Computed values

Q: What does transition-state theory on r2SCAN-D4//PBE0-D3(BJ) give for the gas-phase reaction As(OEt)3 → AsH(OEt)2 + MeCHO (remark: not checked against measurements)?
A: The base-10 logarithm of the high-pressure limiting rate constant (in s⁻¹) at 200 °C is -8.2, the base-10 logarithm of the high-pressure limiting rate constant (in s⁻¹) at 300 °C is -4.5 and the base-10 logarithm of the high-pressure limiting rate constant (in s⁻¹) at 400 °C is -1.9.

Task: estimate the transition-state theory on ωB97M(2)//PBE0-D3(BJ) result for the gas-phase reaction Ge(OiPr)4 → GeH(OiPr)3 + Me2CO (remark: not checked against measurements).
Answer: base-10 logarithm of the high-pressure limiting rate constant (in s⁻¹) at 200 °C -14.2, base-10 logarithm of the high-pressure limiting rate constant (in s⁻¹) at 300 °C -9.4 and base-10 logarithm of the high-pressure limiting rate constant (in s⁻¹) at 400 °C -6.0

Q: What does transition-state theory on ωB97M-V//PBE0-D3(BJ) give for the gas-phase reaction SnMe3(iPr) → SnHMe3 + propene (remark: not checked against measurements)?
A: The base-10 logarithm of the high-pressure limiting rate constant (in s⁻¹) at 200 °C is -23.3, the base-10 logarithm of the high-pressure limiting rate constant (in s⁻¹) at 300 °C is -16.9 and the base-10 logarithm of the high-pressure limiting rate constant (in s⁻¹) at 400 °C is -12.3.

Q: What does transition-state theory on CCSD(T)//PBE0-D3(BJ) give for the gas-phase reaction TaF4(NMe2) → TaHF4 + MeN=CH2 (remark: not checked against measurements; the saddle lies below the separated products)?
A: The base-10 logarithm of the high-pressure limiting rate constant (in s⁻¹) at 200 °C is -8.0, the base-10 logarithm of the high-pressure limiting rate constant (in s⁻¹) at 300 °C is -4.3 and the base-10 logarithm of the high-pressure limiting rate constant (in s⁻¹) at 400 °C is -1.7.

Q: What does transition-state theory on CCSD(T)//PBE0-D3(BJ) give for the gas-phase reaction P(OEt)3 → P(OH)(OEt)2 + C2H4 (remark: not checked against measurements)?
A: The base-10 logarithm of the high-pressure limiting rate constant (in s⁻¹) at 200 °C is -14.9, the base-10 logarithm of the high-pressure limiting rate constant (in s⁻¹) at 300 °C is -10.0 and the base-10 logarithm of the high-pressure limiting rate constant (in s⁻¹) at 400 °C is -6.4.

Task: estimate the transition-state theory on ωB97M(2)//PBE0-D3(BJ) result for the gas-phase reaction V(NEt2)4 → VH(NEt2)3 + EtN=CHMe (remark: not checked against measurements).
Answer: base-10 logarithm of the high-pressure limiting rate constant (in s⁻¹) at 200 °C -9.0, base-10 logarithm of the high-pressure limiting rate constant (in s⁻¹) at 300 °C -5.2 and base-10 logarithm of the high-pressure limiting rate constant (in s⁻¹) at 400 °C -2.4

Q: What does transition-state theory on PBE0-D3(BJ) give for the gas-phase reaction InCl2(OtBu) → InCl2(OH) + Me2C=CH2 (remark: not checked against measurements)?
A: The base-10 logarithm of the high-pressure limiting rate constant (in s⁻¹) at 200 °C is -10.7, the base-10 logarithm of the high-pressure limiting rate constant (in s⁻¹) at 300 °C is -6.3 and the base-10 logarithm of the high-pressure limiting rate constant (in s⁻¹) at 400 °C is -3.2.

Q: What does transition-state theory on PBE0-D3(BJ) give for the gas-phase reaction In(vinyl)3 → InH(vinyl)2 + C2H2 (remark: not checked against measurements)?
A: The base-10 logarithm of the high-pressure limiting rate constant (in s⁻¹) at 200 °C is -10.7, the base-10 logarithm of the high-pressure limiting rate constant (in s⁻¹) at 300 °C is -6.3 and the base-10 logarithm of the high-pressure limiting rate constant (in s⁻¹) at 400 °C is -3.1.

Q: What does transition-state theory on r2SCAN-D4//PBE0-D3(BJ) give for the gas-phase reaction SiH3(NiPr2) → SiH(NiPr2) + H2 (remark: not checked against measurements)?
A: The base-10 logarithm of the high-pressure limiting rate constant (in s⁻¹) at 200 °C is -13.0, the base-10 logarithm of the high-pressure limiting rate constant (in s⁻¹) at 300 °C is -8.4 and the base-10 logarithm of the high-pressure limiting rate constant (in s⁻¹) at 400 °C is -5.2.

Task: estimate the transition-state theory on ωB97M(2)//PBE0-D3(BJ) result for the gas-phase reaction MoEt6 → MoHEt5 + C2H4 (remark: not checked against measurements).
Answer: base-10 logarithm of the high-pressure limiting rate constant (in s⁻¹) at 200 °C 3.7, base-10 logarithm of the high-pressure limiting rate constant (in s⁻¹) at 300 °C 5.5 and base-10 logarithm of the high-pressure limiting rate constant (in s⁻¹) at 400 °C 6.8

Q: What does transition-state theory on CCSD(T)//PBE0-D3(BJ) give for the gas-phase reaction SiF3(NHEt) → SiF3(NH2) + C2H4 (remark: not checked against measurements)?
A: The base-10 logarithm of the high-pressure limiting rate constant (in s⁻¹) at 200 °C is -21.7, the base-10 logarithm of the high-pressure limiting rate constant (in s⁻¹) at 300 °C is -15.5 and the base-10 logarithm of the high-pressure limiting rate constant (in s⁻¹) at 400 °C is -11.2.

Task: estimate the transition-state theory on r2SCAN-D4//PBE0-D3(BJ) result for the gas-phase reaction Lu(OiPr)3 → LuH(OiPr)2 + Me2CO (remark: not checked against measurements; the saddle lies below the separated products).
Answer: base-10 logarithm of the high-pressure limiting rate constant (in s⁻¹) at 200 °C -5.0, base-10 logarithm of the high-pressure limiting rate constant (in s⁻¹) at 300 °C -0.8 and base-10 logarithm of the high-pressure limiting rate constant (in s⁻¹) at 400 °C 2.2

Q: What does transition-state theory on CCSD(T)//PBE0-D3(BJ) give for the gas-phase reaction BiH2(NHMe) → BiH + MeNH2 (remark: not checked against measurements; the products need a change of spin)?
A: The base-10 logarithm of the high-pressure limiting rate constant (in s⁻¹) at 200 °C is -2.7, the base-10 logarithm of the high-pressure limiting rate constant (in s⁻¹) at 300 °C is 0.1 and the base-10 logarithm of the high-pressure limiting rate constant (in s⁻¹) at 400 °C is 2.0.

Q: What does transition-state theory on r2SCAN-D4//PBE0-D3(BJ) give for the gas-phase reaction Ga(nPr)Cl2 → GaHCl2 + propene (remark: not checked against measurements)?
A: The base-10 logarithm of the high-pressure limiting rate constant (in s⁻¹) at 200 °C is -5.8, the base-10 logarithm of the high-pressure limiting rate constant (in s⁻¹) at 300 °C is -2.5 and the base-10 logarithm of the high-pressure limiting rate constant (in s⁻¹) at 400 °C is -0.2.

Q: What does transition-state theory on ωB97M-V//PBE0-D3(BJ) give for the gas-phase reaction SnMe3(nBu) → SnHMe3 + C4H8 (C4H8: 1-butene) (remark: not checked against measurements)?
A: The base-10 logarithm of the high-pressure limiting rate constant (in s⁻¹) at 200 °C is -21.7, the base-10 logarithm of the high-pressure limiting rate constant (in s⁻¹) at 300 °C is -15.6 and the base-10 logarithm of the high-pressure limiting rate constant (in s⁻¹) at 400 °C is -11.2.

Task: estimate the transition-state theory on CCSD(T)//PBE0-D3(BJ) result for the gas-phase reaction SiH3(nPr) → SiH4 + propene (remark: not checked against measurements).
Answer: base-10 logarithm of the high-pressure limiting rate constant (in s⁻¹) at 200 °C -22.6, base-10 logarithm of the high-pressure limiting rate constant (in s⁻¹) at 300 °C -16.4 and base-10 logarithm of the high-pressure limiting rate constant (in s⁻¹) at 400 °C -12.0

Task: estimate the transition-state theory on PBE0-D3(BJ) result for the gas-phase reaction SiH(NMe2)3 → SiH2(NMe2)2 + MeN=CH2 (remark: not checked against measurements).
Answer: base-10 logarithm of the high-pressure limiting rate constant (in s⁻¹) at 200 °C -20.8, base-10 logarithm of the high-pressure limiting rate constant (in s⁻¹) at 300 °C -14.8 and base-10 logarithm of the high-pressure limiting rate constant (in s⁻¹) at 400 °C -10.7

Q: What does transition-state theory on r2SCAN-D4//PBE0-D3(BJ) give for the gas-phase reaction Ti(NMe2)3(OiPr) → Ti(NMe2)3(OH) + propene (remark: not checked against measurements)?
A: The base-10 logarithm of the high-pressure limiting rate constant (in s⁻¹) at 200 °C is -13.6, the base-10 logarithm of the high-pressure limiting rate constant (in s⁻¹) at 300 °C is -8.8 and the base-10 logarithm of the high-pressure limiting rate constant (in s⁻¹) at 400 °C is -5.5.

Task: estimate the transition-state theory on ωB97M(2)//PBE0-D3(BJ) result for the gas-phase reaction GeMe3(NHtBu) → GeMe3(NH2) + Me2C=CH2 (remark: not checked against measurements).
Answer: base-10 logarithm of the high-pressure limiting rate constant (in s⁻¹) at 200 °C -17.7, base-10 logarithm of the high-pressure limiting rate constant (in s⁻¹) at 300 °C -12.3 and base-10 logarithm of the high-pressure limiting rate constant (in s⁻¹) at 400 °C -8.5

Q: What does transition-state theory on ωB97M-V//PBE0-D3(BJ) give for the gas-phase reaction Li(NMe2) → LiH + MeN=CH2 (remark: not checked against measurements; the saddle lies below the separated products)?
A: The base-10 logarithm of the high-pressure limiting rate constant (in s⁻¹) at 200 °C is 1.9, the base-10 logarithm of the high-pressure limiting rate constant (in s⁻¹) at 300 °C is 4.6 and the base-10 logarithm of the high-pressure limiting rate constant (in s⁻¹) at 400 °C is 6.5.

Task: estimate the transition-state theory on CCSD(T)//PBE0-D3(BJ) result for the gas-phase reaction SbH2(NiPr2) → SbH3 + iPrN=CMe2 (remark: not checked against measurements).
Answer: base-10 logarithm of the high-pressure limiting rate constant (in s⁻¹) at 200 °C -16.0, base-10 logarithm of the high-pressure limiting rate constant (in s⁻¹) at 300 °C -10.8 and base-10 logarithm of the high-pressure limiting rate constant (in s⁻¹) at 400 °C -7.2

Q: What does transition-state theory on ωB97M-V//PBE0-D3(BJ) give for the gas-phase reaction PH2(NEt2) → PH3 + EtN=CHMe (remark: not checked against measurements)?
A: The base-10 logarithm of the high-pressure limiting rate constant (in s⁻¹) at 200 °C is -23.3, the base-10 logarithm of the high-pressure limiting rate constant (in s⁻¹) at 300 °C is -16.9 and the base-10 logarithm of the high-pressure limiting rate constant (in s⁻¹) at 400 °C is -12.3.

Task: estimate the transition-state theory on ωB97M-V//PBE0-D3(BJ) result for the gas-phase reaction Ba(OEt)2 → Ba(OH)(OEt) + C2H4 (remark: not checked against measurements).
Answer: base-10 logarithm of the high-pressure limiting rate constant (in s⁻¹) at 200 °C -14.0, base-10 logarithm of the high-pressure limiting rate constant (in s⁻¹) at 300 °C -9.1 and base-10 logarithm of the high-pressure limiting rate constant (in s⁻¹) at 400 °C -5.7

Q: What does transition-state theory on CCSD(T)//PBE0-D3(BJ) give for the gas-phase reaction BMe2(StBu) → BMe2(SH) + Me2C=CH2 (remark: not checked against measurements)?
A: The base-10 logarithm of the high-pressure limiting rate constant (in s⁻¹) at 200 °C is -13.0, the base-10 logarithm of the high-pressure limiting rate constant (in s⁻¹) at 300 °C is -8.2 and the base-10 logarithm of the high-pressure limiting rate constant (in s⁻¹) at 400 °C is -4.9.